trigonal Ti4CAs2N [P-3m1] by r²SCAN → real dielectric function ε1(633 nm) 3.3, imaginary part of the dielectric constant at a wavelength of 633 nm 20